Simulation summary

HSEsol run on Fe5Al8 (space group I-43m), Zn substituting for Al (11-fold site), 1 in 16 finished: average DOS within approximately ±0.4 eV of the Fermi level = 0.305 states/eV per atom, degree of spin polarisation around E_F = -18.22 %, total magnetic moment per cell = 21.15 Bohr magnetons, largest local magnetic moment (spin contribution) = 2.750 Bohr magnetons